Simulation summary

| Compound | Symmetry | Case | Theory | Result |
|---|---|---|---|---|
| Cu2As | Fm-3m | on the lattice of Rh2As | GAM | mean density of states in a window of roughly ±0.2 eV centred on EF 0.400 states/eV per atom; Fermi-surface average of vF 7.841 10⁵ m/s; Drude plasma energy ħω_p averaged over directions 6.587 eV; directionally averaged resistivity–mean free path product 9.315 10⁻¹⁶ Ω m² |
| CdCu2SeSnTe3 | #8 | - | DFT-PBEsol | mean density of states in a window of roughly ±0.2 eV centred on EF 0.061 states/eV per atom |
| NbVW | P4/nmm | - | DFT-r2SCAN | mean density of states in a window of roughly ±0.2 eV centred on EF 1.075 states/eV per atom; Drude plasma energy ħω_p averaged over directions 6.334 eV; ab-plane unscreened plasma frequency 7.115 eV; Drude plasma energy ħω_p along the c axis 4.369 eV; directionally averaged resistivity–mean free path product 6.367 10⁻¹⁶ Ω m²; resistivity–mean free path product in the basal plane 5.087 10⁻¹⁶ Ω m² |
| AsBi3Pb2Zn2 | #5 | - | LAK | mean density of states in a window of roughly ±0.2 eV centred on EF 0.123 states/eV per atom |
| CHfNNb | #51 | - | LDA (VWN)+SOC | mean density of states in a window of roughly ±0.2 eV centred on EF 0.312 states/eV per atom |
| CdPt2SrZn | #119 | - | DFT-r2SCAN | mean density of states in a window of roughly ±0.2 eV centred on EF 0.366 states/eV per atom; Drude plasma energy ħω_p averaged over directions 5.052 eV; ab-plane unscreened plasma frequency 4.661 eV; Drude plasma energy ħω_p along the c axis 5.755 eV; directionally averaged resistivity–mean free path product 15.72 10⁻¹⁶ Ω m²; resistivity–mean free path product in the basal plane 18.73 10⁻¹⁶ Ω m² |
| Ba3MgO | Pm-3m | -2% biaxial strain in the (001) plane | SOGGA | mean density of states in a window of roughly ±0.2 eV centred on EF 0.954 states/eV per atom; strain energy 2.671 meV/atom; mean biaxial stress (tension positive) -0.719 GPa |
| AuZn5 | #189 | at 7.5 GPa | DFT-r2SCAN | mean density of states in a window of roughly ±0.2 eV centred on EF 0.149 states/eV per atom |